Calculated properties

dehydrated amorphous SiO₂ with strained, exposed Si sites and 1.4 free OH/nm², reacted NF3 (split into FNO (with O from the slab, with no bond to the surface) and 2 × F (on Si)), coverage 0.69 per nm² by r2SCAN on r2SCAN+rVV10 geometries (remark: one small patch, and a learned potential made the glass; the surface is metastable, as it has a lower form; other products may be lower) → change in vacuum level on adsorption (after minus before) -0.03 eV